First-principles data

With r2SCAN, we obtain for SnZr2CGe2 [I-4m2] (-3% biaxial strain in the (001) plane) an out-of-plane strain ε$_{⊥}$ for the (001) orientation of 4.552 %.
With PBE, we obtain for Ta$_{2}$PbSiGe$_{4}$ [No. 111] (+1% biaxial strain in the (001) plane) an out-of-plane strain ε$_{⊥}$ for the (001) orientation of -1.356 %.
With PBE, we obtain for CaMnF$_{4}$ [No. 140] (-1.2% biaxial strain in the (001) plane) an out-of-plane strain ε$_{⊥}$ for the (001) orientation of 0.589 %.
Calculations on Cu$_{3}$Se$_{2}$ [No. 113] (+2.25% biaxial strain in the (001) plane) with PBEsol yield an out-of-plane strain ε$_{⊥}$ for the (001) orientation of -2.739 %.
With PBEsol, we obtain for CuTlSe$_{2}$ [No. 122] (-0.75% biaxial strain in the (001) plane) an out-of-plane strain ε$_{⊥}$ for the (001) orientation of 1.003 %.
Calculations on Hf$_{4}$TiN$_{5}$ [No. 139] (-0.5% biaxial strain in the (001) plane) with r2SCAN yield an out-of-plane strain ε$_{⊥}$ for the (001) orientation of 0.253 %.
With rev-vdW-DF2, we obtain for CuSnO$_{2}$ [No. 99] (-0.5% biaxial strain in the (001) plane) an out-of-plane strain ε$_{⊥}$ for the (001) orientation of 0.831 %.
Calculations on KLaHfSnO$_{6}$ [No. 99] (+3.6% biaxial strain in the (001) plane) with PBEsol yield an out-of-plane strain ε$_{⊥}$ for the (001) orientation of -1.772 %.
Calculations on Sr$_{2}$TiNbO$_{6}$ [No. 87] (+3% biaxial strain in the (001) plane) with PBEsol yield an out-of-plane strain ε$_{⊥}$ for the (001) orientation of -1.637 %.
With PBEsol, we obtain for YNi$_{2}$Si$_{2}$ [No. 139] (+1.5% biaxial strain in the (001) plane) an out-of-plane strain ε$_{⊥}$ for the (001) orientation of -1.317 %.
Calculations on CrCoAs [No. 129] (+4.5% biaxial strain in the (001) plane) with LDA yield an out-of-plane strain ε$_{⊥}$ for the (001) orientation of -2.874 %.
With PBE, we obtain for Ni$_{9}$Al$_{3}$C [No. 123] (-2.4% biaxial strain in the (001) plane) an out-of-plane strain ε$_{⊥}$ for the (001) orientation of 3.078 %.
Calculations on In$_{3}$NP$_{2}$ [No. 6] (-2.4% biaxial strain in the (001) plane) with r2SCAN yield an out-of-plane strain ε$_{⊥}$ for the (001) orientation of 1.456 %.
With PBE, we obtain for BaSrHf2O6 [P4/mmm] (+0.8% biaxial strain in the (001) plane) an out-of-plane strain ε$_{⊥}$ for the (001) orientation of -0.357 %.
Calculations on WCrO$_{6}$ [No. 123] (-3% biaxial strain in the (001) plane) with r2SCAN (remark: doubtful) yield an out-of-plane strain ε$_{⊥}$ for the (001) orientation of 0.696 %.
With rev-vdW-DF2, we obtain for tetragonal PbO (-1.5% biaxial strain in the (001) plane) an out-of-plane strain ε$_{⊥}$ for the (001) orientation of 2.390 %.
Calculations on HfTeF$_{2}$ [No. 123] (+1% biaxial strain in the (001) plane) with PBEsol yield an out-of-plane strain ε$_{⊥}$ for the (001) orientation of -0.088 %.
Calculations on Na2TaNbO6 [P4/mmm] (-4.5% biaxial strain in the (001) plane) with PBEsol yield an out-of-plane strain ε$_{⊥}$ for the (001) orientation of 1.634 %.
With PBE, we obtain for BaPbSn$_{2}$O$_{6}$ [No. 123] (+1.6% biaxial strain in the (001) plane) an out-of-plane strain ε$_{⊥}$ for the (001) orientation of -0.971 %.
With PBE, we obtain for InGaBi$_{2}$ [No. 123] (+4.5% biaxial strain in the (001) plane) an out-of-plane strain ε$_{⊥}$ for the (001) orientation of -4.156 %.
With LDA, we obtain for MgZnO$_{2}$ [No. 115] (-2% biaxial strain in the (001) plane) an out-of-plane strain ε$_{⊥}$ for the (001) orientation of 3.152 %.
Calculations on Sr$_{2}$AlTaO$_{6}$ [No. 123] (+1.5% biaxial strain in the (001) plane) with r2SCAN yield an out-of-plane strain ε$_{⊥}$ for the (001) orientation of -1.004 %.
Calculations on BaSrTi$_{2}$O$_{6}$ [No. 107] (+1.2% biaxial strain in the (001) plane) with r2SCAN yield an out-of-plane strain ε$_{⊥}$ for the (001) orientation of -1.219 %.
Calculations on MgTaNbO$_{6}$ [No. 113] (-1.2% biaxial strain in the (001) plane) with PBEsol yield an out-of-plane strain ε$_{⊥}$ for the (001) orientation of 0.799 %.